According to optB86b-vdW on r²SCAN geometries, indium impurity atoms dissolved in cubic zirconium carbide [No. 225] (element-rich limits at μi = μi(pure element) or where a vacancy formation energy reaches zero, other compounds neglected) (remark: the same calculation in r2SCAN missed its lab check; this route is in doubt) has an equilibrium activation energy of diffusion by Zr vacancies, from its most stable site (Zr-rich) of 11.05 eV and an equilibrium activation energy of diffusion by Zr vacancies, from its most stable site (C-rich) of 8.95 eV.